DFT results

monoclinic La<sub>2</sub>Rh<sub>6</sub>Sb [C2/m] | r²SCAN | Rh–Rh nearest-neighbor distance 2.62 angstrom | Rh–Sb nearest-neighbor distance 2.63 angstrom | La–Rh nearest-neighbor distance 2.91 angstrom
rhombohedral GaGe<sub>3</sub>Ni<sub>3</sub> [R-3] | r²SCAN | Ni–Ge nearest-neighbor distance 2.34 angstrom | Ni–Ga nearest-neighbor distance 2.42 angstrom
cubic AuGeLa<sub>2</sub> [Fm-3m] | r²SCAN | La–Au nearest-neighbor distance 3.27 angstrom | La–Ge nearest-neighbor distance 3.27 angstrom
tetragonal O<sub>7</sub>Pb<sub>3</sub>Ti<sub>2</sub> [I4/mmm] | HSE | calculated band gap E<sub>g</sub> 2.65 eV